Simulation summary

GGA-PBE gives ordered Sc0.5Al0.5N (No. 123) (at a pressure of 9 GPa) a lattice parameter a of 3.024 angstrom, a cell parameter along the c axis of 4.294 angstrom, a crystallographic density Dx of 4.228 g cm⁻³, a mean nearest-neighbor separation of 2.138 angstrom, a shortest center-to-vertex distance in the Sc coordination polyhedron of 2.138 angstrom and a maximum distance from Sc to its first-shell neighbors of 2.147 angstrom.
HSE06@PBE gives YLuO3 (No. 167) a calculated Eg of 5.38 eV.